[HSEsol] SrLi4CS in P-6m2: calculated band gap = 0.86 eV
[HLE17] Zr2HfSe6 in P-31c, +2% biaxial strain parallel to (0001), zero out-of-plane strain: effective mass of electrons = 0.73 m₀
[HSE06+D3] COTe in R3m: calculated smallest valence-to-conduction band gap at the same k-point = 4.149 eV
[r2SCAN meta-GGA] Nb3WMo3 in Fmm2: density of electronic states g(E) within roughly 0.2 eV on either side of the Fermi level = 0.590 states/eV per atom
[HSE06 hybrid DFT] In4Rh2YLa in C2/m, at p = 4.5 GPa: density of electronic states g(E) within roughly 0.4 eV on either side of the Fermi level = 0.379 states/eV per atom
[r2SCAN meta-GGA] MgPtNiIn in F-43m: unit cell dimension a = 6.301 angstrom, volumetric mass density = 10.43 g/cm3, mean nearest-neighbour (NN) spacing = 2.729 angstrom, minimum distance from In to its nearest neighbors = 2.729 angstrom, maximum first-shell In–neighbour separation r_max = 2.729 angstrom
[DFT (PBEsol)] BaCaBiBr in R-3m, -1.5% uniaxial strain along [1-100] (remark: doubtful): effective mass of electrons = 0.65 m₀
[DFT (PBEsol)] CuAl2PSe2 in I-4m2: lowest Γ-point phonon frequency excluding acoustic modes (imaginary reported as negative) = 64.09 cm-1
[RPA@r²SCAN] SrHOBr in P6_3mc: formation energy = -2.25 eV per atom
[DFT (PBEsol)] SbGaN2 in P-3m1: bulk modulus B_0 = 57 GPa
[r²SCAN+D3(BJ)] C6H6N2O2Te in P-1, at p = 2 GPa: lowest Γ-point phonon frequency excluding acoustic modes (imaginary reported as negative) = 41.37 cm-1
[DFT (PBEsol)] Sr4Zn8SnGeSi6 in I-42m, at 5 GPa: volume = 18.2 Å^3/atom
[HSE06+D3] C10H12N2O8S2 in P-1, -1% biaxial strain in the (001) plane: calculated smallest valence-to-conduction band gap at the same k-point = 5.191 eV
[HSE06 hybrid DFT] CuAuCl6 in R-3 (remark: doubtful): calculated smallest valence-to-conduction band gap at the same k-point = 0.724 eV
[r²SCAN+D3(BJ)] C2Cl6Br5SeTa in Cmc2_1: volume = 29.8 Å^3/atom
[HSE06+D3] C2H8ClNOGe in P-1: maximum first-shell H–neighbour separation r_max = 1.514 angstrom